Computed values

wet-etch step in which NH3 in water breaks the Ge-Si bond of the SiGe cluster model Ge(SiH3)(OH)2-SiH3, 3 additional explicit water molecules, 1 M etchant, direct pathway without adduct formation by r2SCAN-D4/SMD//B3LYP-D4 (remark: this method missed its lab check; no saddle was found, so a constrained structure stands in for it) => Gibbs free energy change from the isolated reactants to the first transition state, where the germanium–nitrogen bond forms and the germanium–silicon bond breaks, at 25 °C 137.0 kJ mol⁻¹
aqueous Ge-Si scission with F⁻ as the etching species (Ge(GeH3)(SiH3)(OH)-SiH3 cluster for SiGe), 3 additional explicit water molecules, 1 M etchant, direct pathway without adduct formation by ωB97M-V/C-PCM//B3LYP-D4 (remark: this method missed its lab check; no saddle was found, so a constrained structure stands in for it) => Gibbs free energy change from the isolated reactants to the first transition state, where the germanium–fluorine bond forms and the germanium–silicon bond breaks, at 25 °C 138.4 kJ mol⁻¹
cleavage of the Ge–Si bond by aqueous HF2⁻ in the GeHF2-SiH3 cluster model of SiGe, associative pathway, 3 additional explicit waters, etchant concentration 1 mol/L by r2SCAN-D4/SMD//B3LYP-D4 (remark: this method missed its lab check; no saddle was found, so a constrained structure stands in for it) => ΔG‡(TS1) vs. separated reactants (Ge–F formation + H transfer, 25 °C) 28.2 kJ mol⁻¹
the aqueous cleavage of the Si-H bond of Si(GeH3)F2-H (a cluster model of SiGe) by HF2⁻, 3 further explicit waters, etchant at 1 mol/L, associative path by PBE0-D3(BJ)/SMD//B3LYP-D4 (remark: this method missed its lab check; in ωB97M-V/SMD it lies below a neighboring minimum, so is no barrier from that side) => Gibbs energy of activation Δ‡G for TS1 measured from the isolated reactants (formation of the Si-F bond, 25 °C) 27.9 kJ mol⁻¹
the aqueous cleavage of the Ge-Si bond of GeH2(SiH3)-SiH3 (a cluster model of SiGe) by water (helped by ethylenediamine), 3 further explicit waters, etchant at 1 mol/L, direct path with no adduct by r2SCAN-D4/SMD//B3LYP-D4 (remark: this method missed its lab check; no saddle was found, so a constrained structure stands in for it) => Gibbs free energy change from the isolated reactants to the first transition state, where the germanium–oxygen bond forms and the germanium–silicon bond breaks, at 25 °C 143.8 kJ mol⁻¹
the aqueous cleavage of the Ge-Ge bond of GeH2(OH)-GeH3 (a cluster model of germanium) by HF2⁻, 3 further explicit waters, etchant at 1 mol/L, direct path with no adduct by PBE0-D3(BJ)/SMD//B3LYP-D4 (remark: this method missed its lab check; the vibrations don't confirm a saddle) => Gibbs free energy of the first transition state (Ge-F bond formation and Ge-Ge bond cleavage) relative to the separated reactants at 25 °C 129.1 kJ mol⁻¹
reaction in water in which HO2⁻ retains its O–O bond while cleaving the Ta–O bond of a TaO(OH)2-OTaO(OH)2 cluster used to model Ta2O5, 3 additional explicit waters, etchant concentration 1 mol/L, via initial coordination of the entering group to the metal by ωB97M-V/SMD//B3LYP-D4 (remark: this method missed its lab check; in ωB97M-V/SMD it lies below a neighboring minimum, so is no barrier from that side; includes the metal's uptake of water; the metal may hold too few waters; forms with a further bridge, which can be much lower, were left out) => Gibbs energy of activation Δ‡G for TS1 measured from the isolated reactants (formation of the Ta-O bond, 25 °C) -92.3 kJ mol⁻¹, G(TS2) − G(separated reactants) for H transfer at 25 °C -114.7 kJ mol⁻¹
the aqueous oxidation of the Si-H bond of Si(SiH3)(CH3)(OH)-H (a cluster model of silicon with carbon) by HO2⁻, 3 further explicit waters, etchant at 1 mol/L, multistep oxidation by ωB97M-V/SMD//B3LYP-D4 (remark: this method missed its lab check; no saddle was found, so a constrained structure stands in for it) => Gibbs energy of activation Δ‡G for TS1 measured from the isolated reactants (formation of the Si-O bond, 25 °C) 28.5 kJ mol⁻¹